Simulation summary

[harmonic transition-state theory on rev-vdW-DF2] conversion of adsorbed RuHCl(CO)3 and adsorbed hydrogen into adsorbed RuCl(CO)3 and adsorbed H2 on Al/Ru-terminated RuAl(110) (remark: this method missed its lab check on barriers; only an estimate, as no saddle converged): log10 k_fwd (s⁻¹ per site, unit coverages) at 200 °C = 0.5, log10 k_fwd (s⁻¹ per site, unit coverages) at 300 °C = 3.0, log10 k_fwd (s⁻¹ per site, unit coverages) at 400 °C = 4.8, 300 °C reverse rate constant per site at unit coverages, log10(k/s⁻¹) = 1.9
[harmonic transition-state theory on r²SCAN+rVV10//rev-vdW-DF2] NH3* + O* → NH2* + OH* on Rh(100) (remark: the same calculation in rev-vdW-DF2 missed its lab check on barriers; the barrier may be too low, as DFT didn't follow the whole path): log10 k_fwd (s⁻¹ per site, unit coverages) at 200 °C = 6.3, log10 k_fwd (s⁻¹ per site, unit coverages) at 300 °C = 7.1, log10 k_fwd (s⁻¹ per site, unit coverages) at 400 °C = 7.7, 300 °C reverse rate constant per site at unit coverages, log10(k/s⁻¹) = 6.4
[harmonic transition-state theory on optB88-vdW//rev-vdW-DF2] the reaction Al(CH3)Br* → Al(CH3)* + Br* on Al-terminated D023-ZrAl3(110) (remark: the same calculation in rev-vdW-DF2 missed its lab check on barriers): log10 of the forward rate coefficient in s⁻¹ at 200 °C = 11.7, log10 of the forward rate coefficient in s⁻¹ at 300 °C = 11.8, log10 of the forward rate coefficient in s⁻¹ at 400 °C = 11.9, 300 °C reverse rate constant per site at unit coverages, log10(k/s⁻¹) = 11.1
[harmonic transition-state theory on rev-vdW-DF2] the reaction N2H4* → NH2NH* + H* on Ru(0001) precovered with 1.3 dmbd per nm², 1.59 nm² cell, dmbd: 2,3-dimethylbutadiene (remark: this method missed its lab check on clean surfaces' barriers): log10 of the forward rate coefficient in s⁻¹ at 200 °C = 6.6, log10 of the forward rate coefficient in s⁻¹ at 300 °C = 7.8, log10 of the forward rate coefficient in s⁻¹ at 400 °C = 8.6, 300 °C reverse rate constant per site at unit coverages, log10(k/s⁻¹) = 0.6
[harmonic transition-state theory on optB88-vdW//rev-vdW-DF2] reaction AlCpCl2* → AlCl2* + (Cp)* on Al/Cu-terminated η2-CuAl(001) (axes b < c < a) (remark: the same calculation in rev-vdW-DF2 missed its lab check on barriers): log10 of the forward rate coefficient in s⁻¹ at 200 °C = 5.6, log10 of the forward rate coefficient in s⁻¹ at 300 °C = 6.9, log10 of the forward rate coefficient in s⁻¹ at 400 °C = 7.8, 300 °C reverse rate constant per site at unit coverages, log10(k/s⁻¹) = 7.6, base-10 logarithm of the reactive sticking coefficient at 300 °C = 0.0
[harmonic transition-state theory on optB88-vdW//rev-vdW-DF2] dissociation of Si2Cl6* into SiCl2SiCl3* and Cl* on the Si-terminated (112) surface of tetragonal MoSi2 precovered with 16.9 Si/nm², 1.24 nm² surface supercell (remark: the same calculation in rev-vdW-DF2 missed its lab check on clean surfaces' barriers; the surface itself rearranges; the layer rearranges into a lower form than its reference; the layer has a lower arrangement that the search missed; counts from the reactant's rearranged layer; DFT didn't follow the whole path; may be too fast, as any rise to the separated fragments isn't counted): log10 of the forward rate coefficient in s⁻¹ at 200 °C = 9.5, log10 of the forward rate coefficient in s⁻¹ at 300 °C = 10.0, log10 of the forward rate coefficient in s⁻¹ at 400 °C = 10.3
[harmonic transition-state theory on r²SCAN+rVV10//rev-vdW-DF2] conversion of the ring species cyclo[CH(CH2CH3)CH2CH2CH2CH2]* to cyclo[C(CH2CH3)CH2CH2CH2CH2]* with release of H* onto Co/Si-terminated CoSi2(110) (remark: the same calculation in rev-vdW-DF2 missed its lab check on barriers): log10 of the forward rate coefficient in s⁻¹ at 200 °C = 0.0, log10 of the forward rate coefficient in s⁻¹ at 300 °C = 2.2, log10 of the forward rate coefficient in s⁻¹ at 400 °C = 3.8, 300 °C reverse rate constant per site at unit coverages, log10(k/s⁻¹) = 5.0, base-10 logarithm of the reactive sticking coefficient at 300 °C = -8.3
[harmonic transition-state theory on RPBE//rev-vdW-DF2] MoOCl3* → MoOCl2* + Cl* on Mo(110) precovered with 10.7 CO/nm², 1.12 nm² surface supercell (remark: an adsorbed state may be short-lived; it may split as it lands; the saddle has no imaginary mode on a rigid slab; may be too fast, as any rise to the separated fragments isn't counted; the reactant is unbound in this method, so this means little): log10 of the forward rate coefficient in s⁻¹ at 200 °C = 12.8, log10 of the forward rate coefficient in s⁻¹ at 300 °C = 12.8, log10 of the forward rate coefficient in s⁻¹ at 400 °C = 12.7
[harmonic transition-state theory on r²SCAN+rVV10//rev-vdW-DF2] the reaction HMe-amd* → Me-amd* + H* on Al-terminated NiAl(100), HMe-amd: N,N'-dimethylacetamidine, Me-amd: N,N'-dimethylacetamidinate (remark: the same calculation in rev-vdW-DF2 missed its lab check on barriers): log10 of the forward rate coefficient in s⁻¹ at 200 °C = 2.7, log10 of the forward rate coefficient in s⁻¹ at 300 °C = 4.6, log10 of the forward rate coefficient in s⁻¹ at 400 °C = 5.9, 300 °C reverse rate constant per site at unit coverages, log10(k/s⁻¹) = 0.9, base-10 logarithm of the reactive sticking coefficient at 300 °C = 0.0
[harmonic transition-state theory on optB88-vdW//rev-vdW-DF2] reaction acac* → CH3C(CH)O* + CH3CO* on Ir(100), acac: acetylacetonate (remark: the same calculation in rev-vdW-DF2 missed its lab check on barriers): log10 of the forward rate coefficient in s⁻¹ at 200 °C = 9.0, log10 of the forward rate coefficient in s⁻¹ at 300 °C = 9.7, log10 of the forward rate coefficient in s⁻¹ at 400 °C = 10.3, 300 °C reverse rate constant per site at unit coverages, log10(k/s⁻¹) = 2.7
[harmonic transition-state theory on RPBE//rev-vdW-DF2] the reaction Ni(acac)2* → Ni(acac)* + acac* on Ni/Si-terminated NiSi(111) precovered with 3.9 I per nm², 1.54 nm² cell, acac: acetylacetonate (remark: no saddle, and the path may rise further; may be too fast, as any rise to the separated fragments isn't counted; DFT didn't follow the whole path; the reactant is unbound in this method, so this means little): log10 of the forward rate coefficient in s⁻¹ at 200 °C = 11.4, log10 of the forward rate coefficient in s⁻¹ at 300 °C = 11.6, log10 of the forward rate coefficient in s⁻¹ at 400 °C = 11.8
[harmonic transition-state theory on optB88-vdW//rev-vdW-DF2] reaction HF* → F* + H* on Al/Cu-terminated θ-CuAl2(101) (remark: the same calculation in rev-vdW-DF2 missed its lab check on barriers): log10 of the forward rate coefficient in s⁻¹ at 200 °C = 12.5, log10 of the forward rate coefficient in s⁻¹ at 300 °C = 12.4, log10 of the forward rate coefficient in s⁻¹ at 400 °C = 12.2, 300 °C reverse rate constant per site at unit coverages, log10(k/s⁻¹) = -1.5, base-10 logarithm of the reactive sticking coefficient at 300 °C = -0.1
[harmonic transition-state theory on rev-vdW-DF2] *SiF3N(CH3)2 → *SiF2N(CH3)2 + *F on the Si/Ti-terminated Ti5Si3(0001) facet (remark: this method missed its lab check on barriers; the program warned about an electronic state; the barrier may be too low, as DFT didn't follow the whole path): log10 of the forward rate coefficient in s⁻¹ at 200 °C = 11.9, log10 of the forward rate coefficient in s⁻¹ at 300 °C = 12.1, log10 of the forward rate coefficient in s⁻¹ at 400 °C = 12.2, 300 °C reverse rate constant per site at unit coverages, log10(k/s⁻¹) = -1.3, base-10 logarithm of the reactive sticking coefficient at 300 °C = 0.0
[harmonic transition-state theory on optB88-vdW//rev-vdW-DF2] reaction SiHCl3* → SiCl3* + H* on Si-terminated PtSi(011) (axes b < a < c) precovered with 3.8 CH3 per nm², 1.58 nm² surface supercell (remark: the same calculation in rev-vdW-DF2 missed its lab check on clean surfaces' barriers; may be too fast, as any rise to the separated fragments isn't counted): log10 of the forward rate coefficient in s⁻¹ at 200 °C = 9.8, log10 of the forward rate coefficient in s⁻¹ at 300 °C = 10.2, log10 of the forward rate coefficient in s⁻¹ at 400 °C = 10.5, log10 of the reactive uptake coefficient at 300 °C, excluding site blocking by the layer = -0.7
[harmonic transition-state theory on rev-vdW-DF2] reaction TiCpCl3* → TiCl3* + (Cp)* on Si-terminated C54-TiSi2(111) precovered with 3.3 (Cp) per nm², 1.82 nm² surface supercell (remark: this method missed its lab check on clean surfaces' barriers; only an estimate, as no saddle converged; may be too fast, as any rise to the separated fragments isn't counted): log10 of the forward rate coefficient in s⁻¹ at 200 °C = -13.1, log10 of the forward rate coefficient in s⁻¹ at 300 °C = -8.4, log10 of the forward rate coefficient in s⁻¹ at 400 °C = -5.0, log10 of the reactive uptake coefficient at 300 °C, excluding site blocking by the layer = -20.4
[harmonic transition-state theory on optB88-vdW//rev-vdW-DF2] reaction Hf(CH3O)(MeCp)2(CH3)* → Hf(cyclo[C(CH2)CHCHCHCH])(CH3O)(MeCp)(CH3)* + H* on Hf/N-terminated HfN(100) (remark: the same calculation in rev-vdW-DF2 missed its lab check on barriers): log10 of the forward rate coefficient in s⁻¹ at 200 °C = 1.4, log10 of the forward rate coefficient in s⁻¹ at 300 °C = 3.2, log10 of the forward rate coefficient in s⁻¹ at 400 °C = 4.5, base-10 logarithm of the reactive sticking coefficient at 300 °C = 0.0
[harmonic transition-state theory on optB88-vdW//rev-vdW-DF2] step NH2* → NH* + H* on Si-precovered CsCl-type RuSi(110) (Ru/Si termination, 14.4 Si nm⁻²), 0.97 nm² surface supercell (remark: the same calculation in rev-vdW-DF2 missed its lab check on clean surfaces' barriers; the surface itself rearranges): log10 of the forward rate coefficient in s⁻¹ at 200 °C = 6.1, log10 of the forward rate coefficient in s⁻¹ at 300 °C = 7.0, log10 of the forward rate coefficient in s⁻¹ at 400 °C = 7.7, 300 °C reverse rate constant per site at unit coverages, log10(k/s⁻¹) = 4.1
[harmonic transition-state theory on optB88-vdW//rev-vdW-DF2] the reaction AlI3* → AlI2* + I* on Al-terminated Al3Ta(110) precovered with 17.9 Ta per nm², 1.4 nm² cell (remark: the same calculation in rev-vdW-DF2 missed its lab check on clean surfaces' barriers; an adsorbed state may be short-lived; it may split as it lands; may be too fast, as any rise to the separated fragments isn't counted; further bonds break past the saddle): log10 of the forward rate coefficient in s⁻¹ at 200 °C = 12.0, log10 of the forward rate coefficient in s⁻¹ at 300 °C = 12.0, log10 of the forward rate coefficient in s⁻¹ at 400 °C = 12.1
[harmonic transition-state theory on rev-vdW-DF2] dissociation of adsorbed TaF5 into adsorbed TaF4 and F on the I-covered, Si-terminated TaSi2(10-12) surface (6.5 I nm⁻²), 1.53 nm² surface supercell (remark: this method missed its lab check on clean surfaces' barriers; the surface itself rearranges; an adsorbed state may be short-lived; the search may have missed a lower arrangement of the layer; may be too fast, as any rise to the separated fragments isn't counted): log10 of the forward rate coefficient in s⁻¹ at 200 °C = -4.0, log10 of the forward rate coefficient in s⁻¹ at 300 °C = -1.2, log10 of the forward rate coefficient in s⁻¹ at 400 °C = 0.7